AlRh₂W (space group P4/mmm) / DFT-r2SCAN / resistivity at 300 K 8 μΩ cm